DFT results

| compound | space group | system | theory | remark | result |
|---|---|---|---|---|---|
| low-cristobalite SiO2(101) carrying 4.9 single silanol (≡Si–OH) sites per nm² | - | etch step (*O)2Si(OH)2 + HCOOH(g) → (*O)Si(OCHO)(OH)2 + *OH (HCOOH breaking the Si-O back bond; once the site has reacted with 1 H2O), 1.63 nm² surface cell | HSE06-D3(BJ)//r²SCAN+rVV10 | not checked against measurements | adsorption energy before reaction (negative if bound) -0.85 eV; reaction energy (from the separated reactants to the product) 0.06 eV; reaction energy (from the separated reactants to the product, at the best site found) -0.26 eV |
| the gas-phase reaction Ni(CO)3(PH3) → Ni(CO)2(PH3) + CO | - | - | ωB97M(2)//PBE0-D3(BJ) | this method missed its lab check | bond dissociation enthalpy at 298 K 161.5 kJ/mol |
| electron-attachment-induced CO loss from gas-phase IrH(CO)4 giving IrH(CO)3⁻ | - | - | r²SCAN-D4//ωB97X-D3(BJ) | not checked against measurements | thermochemical threshold energy at 0 K -0.21 eV |
| amorphous 1:2:1 indium-gallium-zinc oxide | - | O atom (bonded to 2 Ga and 2 Zn at 1.90 to 2.14 Å), no defects, quench #2 | LAK on r²SCAN geometries | such values missed their lab check; a learned potential made the glass | quadrupole coupling C_Q of ¹⁷O -2.65 MHz |
| amorphous Si3N4 surface with 4.3 NH2 nm⁻² and 4.3 NH nm⁻² | - | reaction Ru(dmbd)(CO)3 → Ru(dmbd)(CO)2* + CO (Ru(dmbd)(CO)3 = tricarbonyl(2,3-dimethylbutadiene)ruthenium) at a full inhibitor layer of acetylacetone (enol) (bound by Hacac + NH2* → C5H7O2* + NH3; 3.4 per nm²), less one molecule per cell,, 1.16 nm² slab cell, gas phase at 10 Pa | transition-state theory on HSE06-D3(BJ)//r²SCAN+rVV10 | not checked against measurements; a higher saddle may lie on the way; a spectator ligand has slipped on or left its metal; from a constrained structure, not a true saddle; its edge-sharing tetrahedra may be unusually reactive; one patch of a glass that a learned potential made; the constraint may raise the top; the slab has a lower form; the true top may be higher; with estimated vibrations | log10 of the rate constant of the reaction from the adsorbed state in s⁻¹ (250 °C) -22.0 |
| LiPtAl2 | Fm-3m | cell and coordinates from the r²SCAN meta-GGA | LAK | - | mean Fermi velocity 11.3 ×10⁵ m/s |
| gas-phase dissociation ZnMeBr⁺ → ZnBr + CH3⁺ | - | - | ωB97M-V//ωB97X-D3(BJ) | not checked against measurements | dissociation energy at 0 K 2.76 eV |
| gas-phase ion-pair formation e⁻ + LiCp → Li⁺ + Cp⁻ + e⁻ | - | - | ωB97M-V//ωB97X-D3(BJ) | not checked against measurements | thermochemical threshold energy at 0 K 7.27 eV |
| isolated Mg⁰–Rh⁰ atom pair | - | pair energy minus the sum of the isolated-atom energies, lowest state found | scalar-relativistic MP2 | not checked against measurements | interaction energy (1.8 Å apart) 0.689 eV; interaction energy (2 Å apart) -1.001 eV; interaction energy (2.2 Å apart) -1.536 eV |
| amorphous Ta2O5 with 4.7 OH per nm² | - | reaction O-H* + Ru(tmm)(CO)3 → O-Ru(CO)3(tmm·H)* (Ru(tmm)(CO)3 = tricarbonyl(trimethylenemethane)ruthenium), 1.27 nm² cell | ωB97M-V//r²SCAN+rVV10 | not checked against measurements; one patch of a glass that a learned potential made; the slab has a lower form | reaction energy (from the separated reactants to the adsorbed products) -0.98 eV |
| a stack of amorphous SiO2 on amorphous InGaZnO4 | - | interface 1 | TASK | one small model of the interface; the same calculation in HSE06 missed its lab check | valence band offset (VBM of amorphous InGaZnO4 less that of amorphous SiO2) 0.58 eV; conduction band offset (CBM of amorphous SiO2 less that of amorphous InGaZnO4) 5.45 eV |
| amorphous InGaZnO4 cooled from the melt at 270 K/ps | - | Ga atom (neighbours O at 1.78, 1.89, 2.00 and 2.02 Å; nearest metal Ga at 2.83 Å; 1.67 Å from the defect) at an O vacancy (charge +1; the missing O was bonded to 1 In and 2 Ga; nearest metals Ga at 1.5 Å, Ga at 1.7 Å, In at 2.4 Å, In at 3.4 Å and In at 3.7 Å) | HSE06 on r²SCAN geometries | not checked against measurements; a learned potential made the glass; this method's Ga and In couplings were 30 to 70% too small in two measured radicals; the isotropic part lacks core polarization; this form is never the stable one in HSE06 | isotropic ⁶⁹Ga hyperfine coupling 749 MHz; principal ⁶⁹Ga hyperfine value (smallest in size) 708 MHz; principal ⁶⁹Ga hyperfine value (middle in size) 710 MHz; principal ⁶⁹Ga hyperfine value (largest in size) 828 MHz |
| orthorhombic antipolar Hf0.5Zr0.5O2 (space group No. 61, Pbca) containing gallium on 6.25% of its cation sites and charge-balancing oxygen vacancies on 1.56% of its O sites | - | coherent with the (111) plane of the polar phase at +2% biaxial strain, in its own most stable orientation, one SQS supercell (Hf15Zr15Ga2O63) | r²SCAN+rVV10 | - | effective coordination number of O 3.3; mean bond length of O 2.135 Å |
| bare α-Al2O3(0001) | - | reaction Al* + TaF5(g) → [1 Ta in Al's place, with 2 F adsorbed]* + AlF3(g) at a top Al atom (originally bonded to 3 O), 1.37 nm² cell | rev-vdW-DF2//r²SCAN+rVV10 | not checked against measurements | reaction energy of the conversion -1.67 eV |
| Mo3B2 | P4/mbm | cell and coordinates from the r²SCAN meta-GGA | r²SCAN+SOC | - | ballistic conductance per area (across the (001) plane) 0.779 ×10¹⁵ S/m²; ballistic conductance per area (across the (100) plane) 0.880 ×10¹⁵ S/m²; ballistic conductance per area (across the (110) plane) 0.850 ×10¹⁵ S/m²; ballistic conductance per area (across the (101) plane) 0.777 ×10¹⁵ S/m²; ballistic conductance per area (across the (111) plane) 0.787 ×10¹⁵ S/m² |
| amorphous 3:1:2 indium-gallium-zinc oxide | - | O vacancy (charge +1) | HSE06 on r²SCAN geometries | not checked against measurements; a learned potential made the glass; such forms are almost never the stable ones; most sites may ionize in a larger cell; some sites aren't minima in HSE06 | standard deviation of the whole ESR pattern from In, Ga and H hyperfine splittings (mean over 17 sites) 246.6 mT; standard deviation of the whole ESR pattern from In, Ga and H hyperfine splittings (lowest of 17 sites) 23.8 mT; standard deviation of the whole ESR pattern from In, Ga and H hyperfine splittings (highest of 17 sites) 607.3 mT; scatter (1σ) of the standard deviation of the whole ESR pattern from In, Ga and H hyperfine splittings (over 17 sites) 176.9 mT |
| amorphous oxide of Ga and Zn in the atomic ratio 1:5 | - | Zn atom (bonded to 4 O; to 5 O without the defect; 2.76 Å from the defect) at an O vacancy holding one H (charge +1; as H on metal; the missing O was bonded to 4 Zn; nearest metals Zn at 1.7 Å, Zn at 2.1 Å, Zn at 2.8 Å, Zn at 3.2 Å and Zn at 3.6 Å) | r²SCAN | not checked against measurements; a learned potential made the glass; includes a lasting rearrangement of the glass; without the cell's charged background, about 0.2 eV higher per unit of positive charge; with the core hole its sign may differ | initial-state Zn 1s binding-energy shift (relative to its element's mean in the defect-free film) 0.05 eV; initial-state Zn 1s binding-energy shift (relative to the same atom without the defect) 0.24 eV |
| decomposition step of surface-bound cyclic CCH2CH2CHCHCH2CHCH to cyclic CCCH2CH2CHCHCH2CH plus adsorbed H on Rh(211) | - | - | r²SCAN+rVV10//rev-vdW-DF2 | the same calculation in rev-vdW-DF2 missed its lab check; the slab's lower magnetic state isn't used | activation barrier from the adsorbed reactant 0.52 eV |
| free-standing (111) slab of monoclinic (P21/c) HfO2 with 10 cation layers | - | before adsorption | one-shot HSE06 on r²SCAN+rVV10 orbitals and geometries | not checked against measurements; the k-mesh can miss a band edge | ionisation energy (mean of both faces) 7.93 eV; electron affinity (mean of both faces) 2.33 eV; computed band gap (counting any surface states) 5.6 eV |
| an isolated pair of neutral Nb and Mo atoms | - | lowest electronic state found, spin-unrestricted | scalar-relativistic LDA | unlike r2SCAN's | net number of unpaired spins (0.4 Å apart) 3 |
| initially bare anatase TiO2(101), after replacing 3.4 O per nm² by 2 F each | - | removal of one surface atom as TiF4(g), 1.16 nm² cell | r²SCAN+rVV10 | not checked against measurements; an upper bound | removal energy (at the easiest site found, with any ligands taken from the surface) 3.65 eV |
| Cl atom transfer from adsorbed SiCl2 to the Si-terminated NiSi2(111) surface, leaving SiCl* | - | - | optB88-vdW//rev-vdW-DF2 | the same calculation in rev-vdW-DF2 missed its lab check | activation barrier from the adsorbed reactant 0.22 eV; energy of the transition state relative to the gas-phase reactant -1.56 eV |
| GaN (hexagonal, P63mc) with 2.78% Si occupancy on the Ga site (1.2×10²¹ cm⁻³) | - | neutral dopants in a periodic supercell, undoped r2SCAN lattice parameters, without SOC | TASK on r²SCAN geometries | not checked against measurements | Fermi level above the conduction band edge (undoped host with as many electrons in jellium) 1.334 eV |
| amorphous oxide of Ga and Zn in the atomic ratio 1:1 | - | Ga atom (neighbours O at 1.83, 1.86 and 1.92 Å; nearest metal Zn at 2.84 Å; 1.91 Å from the defect) with the most spin in its sphere at an O vacancy holding one H (charge 0; as H on metal; the missing O was bonded to 2 Ga and 1 Zn; nearest metals Zn at 1.8 Å, Ga at 1.9 Å, Ga at 2.1 Å, Zn at 3.4 Å and Ga at 3.5 Å) | HSE06 on r²SCAN geometries | not checked against measurements; a learned potential made the glass; this method's Ga and In couplings were 30 to 70% too small in two measured radicals; the isotropic part lacks core polarization; this form is never the stable one in HSE06 | isotropic ⁶⁹Ga hyperfine coupling 2653 MHz; principal ⁶⁹Ga hyperfine value (smallest in size) 2571 MHz; principal ⁶⁹Ga hyperfine value (middle in size) 2573 MHz; principal ⁶⁹Ga hyperfine value (largest in size) 2817 MHz |